Formula & Symmetry & Method & net magnetic moment μ [Bohr magnetons per atom] \\
\hline
K2PbCr2O8 & R-3m, No. 166 & r²SCAN & 0.00 \\